Calculated properties

Within HSE06 hybrid DFT, hafnium-site lanthanum next to hafnium-site tungsten (La$_{\mathrm{Hf}}$–W$_{\mathrm{Hf}}$) in baddeleyite-type HfO$_2$ (charge 0, spin 1/2, about C1 symmetry, nucleus: W with 7 O at 1.92 to 2.23 Å, part of the defect and with the most spin) (remark: transition-metal guests' couplings missed their lab check; much of the isotropic part may be the PAW potential's error; the PAW potential made test molecules' isotropic parts too large; the orbital term is left out, and may be large; the isotropic part lacks core polarization; in a test radical the isotropic part was over 25% off the all-electron value) is found to have a tungsten-183 principal hyperfine parameter of least magnitude of -110 MHz, a ¹⁸³W hyperfine tensor principal value of intermediate magnitude of -185 MHz and a ¹⁸³W principal hyperfine coupling constant of largest magnitude of -235 MHz.